Computed values

The reaction O-SiH3* + iPrOH → O-SiH2(OiPr)* + H2 (co-reactant's ligand exchange; following O-H* + SiH3(NiPr2) → O-SiH3* + HNiPr2; the grafted Si is bonded to one O of the surface) on α-cristobalite SiO2(101) with 4.9 single silanols per nm² (1.63 nm² cell) was studied in HSE06-D3(BJ)//r²SCAN+rVV10 (remark: r2SCAN+rVV10 missed its lab check on barriers; a higher saddle may lie on the way), where its E_a (from the adsorbed state) equals 1.43 eV, its transition-state energy relative to the separated reactants equals 0.54 eV and its reverse activation energy relative to the adsorbed products equals 1.92 eV.
Within r2SCAN meta-GGA, an O atom (bonded to 1 In and 2 Zn; 3.90 Å from the defect) at an O vacancy holding two H (charge 0; as two H on metals; the missing O was bonded to 2 Ga and 1 Zn; nearest metals Ga at 1.8 Å, Ga at 2.4 Å, Zn at 2.6 Å, Ga at 3.0 Å and Ga at 3.6 Å) in amorphous In-Ga-Zn oxide (In:Ga:Zn = 1:4:1) (remark: not checked against measurements; a learned potential made the glass; includes a lasting rearrangement of the glass; with the core hole its sign may differ) is found to have an O 1s XPS binding energy shift (initial-state approximation) referenced to the mean of all O sites in the defect-free film of -0.82 eV and an O 1s binding energy shift in the initial-state approximation, relative to the same atom without the defect of 0.05 eV.
Within r2SCAN meta-GGA, an O atom (bonded to 3 In and 1 Zn; to 4 In without the defect; 3.19 Å from the defect) at an O vacancy holding two H (charge 0; as two H on metals; the missing O was bonded to 3 In; nearest metals In at 1.8 Å, In at 2.3 Å, In at 2.4 Å, In at 3.1 Å and In at 3.3 Å) in amorphous In-Zn-O with In:Zn = 5:1 (remark: such values missed their lab check; a learned potential made the glass) is found to have a NQCC C_Q for ¹⁷O of 1.90 MHz and an EFG asymmetry parameter η of 0.55.
Within RPBE//rev-vdW-DF2, bond cleavage in adsorbed SiF3 yielding SiF2* + F* on the Mo/Si termination of tetragonal MoSi2(110) is found to have a forward activation barrier from the adsorbed reactant of 0.82 eV.
Zr on Mo's site beside an adatom of H in free-standing monolayer 2H-MoSe2 was studied in dielectric-dependent range-separated hybrid r²SCAN (remark: the same atoms are lower as another defect; such values missed their lab check), where its (1-/0) thermodynamic transition level above the valence band edge equals 0.96 eV, its (1-/0) thermodynamic transition level below the conduction band edge equals 1.48 eV and its vacuum-referenced (0/-1) charge transition level equals -5.03 eV.
Cd on Mg's site in MgO [Fm-3m] (charge +1, spin 1/2, about D2h symmetry, nucleus: Mg with 6 O at 2.05 to 2.12 Å, 2.12 Å from the atom with the most spin, mean of 2 alike) was studied in HSE06 hybrid DFT (remark: the isotropic part lacks core polarization), where its ²⁵Mg A-tensor eigenvalue closest to zero equals 0.10 MHz, its ²⁵Mg HFC principal component A_ii (middle in magnitude) equals 1.31 MHz and its ²⁵Mg principal hyperfine coupling constant of largest magnitude equals 1.32 MHz.
Within r²SCAN molecular dynamics, one impact of a neutral 15 eV Ar atom on amorphous Al2O3 with no surface termination (along the normal, targeting a point 0.1 Å from the highest Al, on a line 0.10 Å from Al 0.5 Å below the top and 1.69 Å from O at the top, slab at 0 K, depths under the host's highest atom (negative = above)) (remark: the total energy wasn't well conserved; one trajectory, not a mean; a learned potential made the glass) is found to have a slab kinetic energy at 1.3 fs of 0.00 eV, a slab kinetic energy at 8.9 fs of 0.00 eV, a slab kinetic energy at 16.6 fs of 0.01 eV, a slab kinetic energy at 24.4 fs of 0.10 eV, a slab kinetic energy at 31.7 fs of 2.91 eV and a slab kinetic energy at 41 fs of 9.86 eV.
A Si atom (bonded to 3 N at 1.70 to 1.71 Å and 1 Sb at 2.62 Å; bonded to the added Sb; 4.7 Å into the amorphous Si3N4 from the other interface) at a Si dangling bond (backed by three N) with Sb in place of the Si (charge -2; 6.5 Å into the amorphous Si3N4 from the interface) in a stack of SiO2/Si3N4 was studied in HSE06 hybrid DFT (remark: one small model of the interface; the defect has rebonded away from its first site), where its IAO atomic charge of silicon in the electronic ground state equals 1.17 e.
Within r²SCAN+rVV10, MoCl5 on the pristine bixbyite In2O3 (111) surface (coverage 0.56 × 10¹⁴ cm⁻², molecular state) (remark: partly dissociated, with a bond stretched by over 18%; at best metastable, as a reacted form is lower in r2SCAN+rVV10; a bond of the surface opens) is found to have an E_def,surf of 2.51 eV, an adsorbate distortion energy of 2.29 eV, a ΔE_int of the deformed adsorbate and slab of -7.93 eV, a nonlocal vdW term of the adsorption energy of -0.59 eV, a ΔZPE_ads of 0.03 eV and a maximum harmonic frequency of the adsorbate of 752 cm⁻¹.
Ti at the Al position adjacent to Zr at the Al position in AlN (charge 0, spin 1, about Cs symmetry, nucleus: Zr with 5 N at 2.03 to 2.70 Å, part of the defect, 2.81 Å from the atom with the most spin) was studied in HSE06 hybrid DFT (remark: not checked against measurements; the ground state is unsure; the sign means little, as η is near 1), where its ⁹¹Zr nuclear quadrupole coupling constant (NQCC) equals 32.5 MHz and its EFG asymmetry parameter η equals 0.99.
Within BEEF-vdW on rev-vdW-DF2 geometries, an ordered monolayer of the alcohol C4H10O (R-OH → RO* + ½ H2, R = butyl) on bare Ni(111) (remark: not checked against measurements; a small difference, which magnifies errors) is found to have a reaction energy per additional molecule as coverage goes from 3.85 to 4.81 nm⁻² (negative if favourable) of -0.7 eV and a reaction energy per additional molecule as coverage goes from 4.81 to 5.50 nm⁻² (negative if favourable) of 0.7 eV.
Within optB88-vdW//rev-vdW-DF2, the step MoO2Cl2* + Si* → MoO2Cl* + SiCl* on Mo(321) with a preadsorbed Si coverage of 5.4 nm⁻² (1.11 nm² surface supercell) (remark: the same calculation in rev-vdW-DF2 missed its lab check on clean surfaces' barriers; the barrier may be too low, as DFT didn't follow the whole path) is found to have a ΔE_TS relative to the clean surface (gas-phase reference for both) of 3.05 eV.
Within r2SCAN meta-GGA, In-doped wurtzite GaN with In on 8.33% of cation sites ((0001) layer, -3% biaxial strain, one quasi-random Ga44In4N48 structure, lowest polarization-inversion path found with no constraint on the path, 48 formula units) (remark: not checked against measurements) is found to have a switching barrier E_b of 126.3 meV per formula unit.
Within r²SCAN+rVV10, a surface Hf atom (bonded to 5 O and N, and to Cl of the adsorbate; 1.3 Å below the adsorbate-free surface's top heavy atom; one of 2 alike) beside intact adsorbed HfCl4 on aminated (001) surface of monoclinic HfO2 with 3.8 bridging NH2 and 3.8 bridging OH groups per nm² (areal coverage of 0.95 per square nanometer) (remark: the surface is metastable, as it has a lower form) is found to have a shortest Hf–O bond length of 1.97 Å, a max. Hf-O bond distance of 2.24 Å, a Hf–N bond length of 2.20 Å and a hafnium–chlorine bond distance to the adsorbate of 3.12 Å.
Within binary-encounter-Bethe (BEB) theory on G0W0 levels//ωB97X-D3(BJ), gaseous InMe(dmae) (name: (2-dimethylaminoethoxo)(methyl)indium) (remark: not checked against measurements) is found to have a σ_ion (total, electron impact, 50 eV) of 22.4 Å², a σ_ion (total, electron impact, 70 eV) of 23.8 Å², a σ_ion (total, electron impact, 100 eV) of 23.3 Å², a σ_ion (total, electron impact, 200 eV) of 18.8 Å², a σ_ion (total, electron impact, 500 eV) of 11.3 Å² and a σ_ion (total, electron impact, 1000 eV) of 6.91 Å².
The etch step (*Si)(*SiH)2Si• + C2F6(g) → (*Si)(*SiH)2SiF + CF3(CF2)(g) (the dangling bond taking F from C2F6) on H-terminated Si(110) (one H per surface Si atom) (1.25 nm² supercell) was studied in HSE06-D3(BJ)//r²SCAN+rVV10 (remark: its k-points omit Γ, so the gap may be too wide), where its calculated pre-reaction bandgap of the thin slab with surface states equals 1.57 eV, its highest occupied level of the slab relative to the vacuum level before reaction equals -5.28 eV, its energy of the lowest unoccupied state of the initial slab, referenced to vacuum equals -3.71 eV, its calculated thin-slab energy gap at the reaction saddle point, taking surface states into account equals 1.29 eV, its calculated gap between the highest occupied and lowest unoccupied levels of the thin slab, surface states included, after the step and loss of any gaseous product equals 2.51 eV and its highest occupied energy level of the slab relative to vacuum after the reaction step and removal of any gaseous product equals -5.69 eV.
the Ruddlesden-Popper form of Ba5Zr4O13 (fully relaxed, space group C2/c, axes of the ideal Ruddlesden-Popper cell with a ≤ b) was studied in DFT-LDA (remark: the same calculation in PBEsol on the r2SCAN+rVV10 structure missed its lab check; its symmetry isn't settled), where its optical relative permittivity parallel to a equals 4.79, its electronic dielectric constant ε_∞ along b equals 4.79 and its ε_∞ along c equals 4.80.
C at the B position adjacent to C at the B position in BN [F-43m] (most favourable atomic arrangement for each defect charge) was studied in HSE06 hybrid DFT (remark: the pair may not be bound; not checked against measurements), where its relaxation volume of the defect with charge +2, electron chemical potential at the VBM equals -2.0 Å^3, its relaxation volume ΔV_rel of the +2 charge state, Fermi energy at the conduction band edge equals -1.0 Å^3, its lowest (most negative or least positive) strain derivative of the formation energy among defect orientations, (001) biaxial tension, charge state +2, Fermi level at the valence band maximum equals 76 meV/%, its (dE_f/dε_∥)_max over orientations, (001) biaxial strain, tension positive, q = +2, E_F = E_VBM equals 89 meV/%, its rate of change of the formation energy with uniaxial-stress tensile strain along [110], q = +2, Fermi energy at the valence band edge, lowest value over orientations equals 38 meV/% and its max ∂E_form/∂ε for [110] uniaxial stress, tension positive, maximum taken over orientations, charge state q = +2, ε_F = VBM equals 49 meV/%.
C on Si's site next to C on Si's site in 4H-SiC [P63mc] (in its lowest form at each charge) was studied in HSE06 hybrid DFT (remark: the pair may not be bound; a charge isn't stable at this strain; not checked against measurements), where its thermodynamic transition level ε(+1/0) relative to the valence band maximum at a hydrostatic volumetric strain of -1.5% equals 0.132 eV and its (+1/0) charge transition level above the VBM at -2% biaxial strain in the (001) plane equals -0.185 eV.
Al at the Ga position adjacent to an O vacancy in monoclinic Ga2O3 (mean bond lengths 2.00 Å to the 6 O neighbours of the Ga site and 2.01 Å to the 4 Ga neighbours of the O site, net magnetization 0 μB at charge +2 and 1 μB at charge +1, metastable configuration of charge +1) was studied in r2SCAN meta-GGA (remark: one charge is never the lowest (negative U); it has rearranged away from the named sites; the pair isn't bound at some charges; such values missed their lab check), where its reorganization energy in charge state +2, from the optimized geometry of charge state +1 equals 0.87 eV, its S_HR in charge state +2, from the geometry of charge state +1 equals 25, its accepting-mode phonon energy ħΩ for charge state +2, along the +2/+1 configuration coordinate equals 27 meV and its accepting-mode phonon energy ħΩ for charge state +1, along the +2/+1 configuration coordinate equals 18 meV.
the reactant complex of the gas-phase protolysis Sc(MeCp)3 + CH3OH → Sc(CH3O)(MeCp)2 + MeCpH (singlet; MeCpH: 1-methylcyclopentadiene) was studied in PBE0-D3(BJ)//ωB97X-D3(BJ) (remark: not checked against measurements), where its H − H(separated reactants) at 298 K equals -58.7 kJ/mol.
Within harmonic transition-state theory on optB88-vdW//rev-vdW-DF2, the reaction Ru(Me-amd)2(CO)2* → Ru(CH3NC(CH3)NCH2)(Me-amd)(CO)2* + H* on Ru(10-15) precovered with 5.9 CO per nm² (1.69 nm² cell, Me-amd: N,N'-dimethylacetamidinate) (remark: the same calculation in rev-vdW-DF2 missed its lab check on clean surfaces' barriers; may be too fast, as any rise to the separated fragments isn't counted) is found to have a log10 k_f(200 °C) in s⁻¹ of 5.8, a log10 k_f(300 °C) in s⁻¹ of 7.2 and a log10 k_f(400 °C) in s⁻¹ of 8.2.
A Ga atom (neighbours O at 1.80, 1.81, 1.83 and 1.84 Å; nearest metal Zn at 2.99 Å) in a-In–Ga–Zn–O with cation ratio In:Ga:Zn = 1:1:4 (sample 5, generated by quenching, no defect introduced) was studied in r²SCAN ΔSCF (remark: not checked against measurements; a learned potential made the glass), where its Ga 2p core-level binding energy shift relative to the Ga average in the defect-free film equals -0.31 eV.
Within r²SCAN+rVV10, rs-AlN with 4.17 cation% Ca and 4.17 cation% Sn (zero pressure, one Al44Ca2Sn2N48 SQS) is found to have an effective coordination of Al atoms of 5.9, an average bond length l_av of Al of 2.034 Å, an effective coordination of Sn atoms of 6.0, an average bond length l_av of Sn of 2.123 Å, an effective coordination of Ca atoms of 6.0 and an average bond length l_av of Ca of 2.227 Å.
Within binary-encounter-Bethe (BEB) theory on G0W0 levels//ωB97X-D3(BJ), gaseous ZnH2 (name: zinc dihydride) (remark: not checked against measurements) is found to have a position of the maximum in the electron ionisation cross-section of 78 eV.
Within r²SCAN-D4//ωB97X-D3(BJ), the gas-phase dissociative electron attachment e⁻ + MoO2(NH2)(iPr-amd) → MoO(NH2)(iPr-amd) + O⁻ (iPr-amd: N,N'-diisopropylacetamidinato) (remark: not checked against measurements) is found to have a minimum energy thermochemically required for the reaction at 0 K of 4.70 eV.
Within r2SCAN meta-GGA, the Ni-decorated Mo(110)–bcc Ta(110) coincidence interface (1 solute per 0.63 nm², 9:8 surface unit cell match, twist angle 19.5°, Ta strain 1.1% and 1.1%) (remark: not checked against measurements; an idealized interface, with no sites tried inside the Ta; an atom of the conductor has entered the other material) is found to have a minimum segregation energy over all sites, relative to a substitutional site in bulk Mo (negative if bound) of -1.29 eV.
Within LAK on r²SCAN geometries, an O atom (bonded to 2 In and 2 Zn; to 2 In and 1 Zn without the defect; 3.15 Å from the defect) at an O vacancy with one H 4.3 Å away (charge -1; as H on metal; the missing O was bonded to 2 In and 2 Zn; the metals nearest to the vacant site are In at 1.7 Å, Zn at 1.9 Å, Zn at 2.0 Å, Zn at 2.6 Å and Zn at 3.3 Å) in a-In–Ga–Zn–O with cation ratio In:Ga:Zn = 1:1:2 (remark: such values missed their lab check; a learned potential made the glass; it may ionize in a larger cell; metals trap two of the electrons, and in HSE06 such forms are almost never as stable as charge +1; includes a lasting rearrangement of the glass) is found to have a NQCC C_Q for ¹⁷O of -3.06 MHz.
titanium-doped ZrO2, antipolar orthorhombic phase (Pbca), dopant concentration 12.5% of cation sites (epitaxially strained to the (111) plane of the polar phase at -2% biaxial strain, in its own lowest-energy orientation, single Zr28Ti4O64 SQS) was studied in r²SCAN+rVV10, where its mean Ti charge state from Bader partitioning, positive for electron loss equals 2.36 e, its mean Zr charge state from Bader partitioning, positive for electron loss equals 2.69 e and its mean O charge state from Bader partitioning, positive for electron loss equals -1.32 e.
W self-diffusion along the Σ3 (112)[1-10] symmetric tilt grain boundary in bcc W was studied in DFT (PBEsol) (remark: the same calculation in r2SCAN missed its lab check), where its [1-10] diffusion activation energy, migration plus any defect formation equals 4.69 eV, its [11-1] diffusion activation energy, migration plus any defect formation equals 4.45 eV and its minimum activation energy over directions, referenced to bulk diffusion equals -0.69 eV.
Sb on Mg's site in MgZnO2 [Pmc21] (an ordered alloy) was studied in G0W0@r²SCAN + r²SCAN relaxation energies (remark: an unsure finite-size correction; the host's gap may be too narrow; not converged with the cell's size; not checked against measurements), where its (1+/3+) thermodynamic transition level above the valence band edge equals 2.09 eV.
A Ga atom (neighbours O at 1.83, 1.85 and 1.87 Å; H at 1.63 Å; nearest metal Ga at 2.98 Å; 1.63 Å from the defect) at an O vacancy holding one H (charge +1; as H on metal; the missing O was bonded to 2 Ga and 1 Zn; nearest metals Ga at 1.8 Å, Zn at 1.9 Å, Ga at 2.8 Å, Ga at 3.2 Å and In at 3.5 Å) in a-In–Ga–Zn–O with cation ratio In:Ga:Zn = 10:1:1 was studied in LAK ΔSCF on r²SCAN geometries (remark: not checked against measurements; a learned potential made the glass; without the cell's charged background, about 0.2 eV higher per unit of positive charge), where its Ga 2p core-level binding energy shift relative to the Ga average in the defect-free film equals -0.06 eV.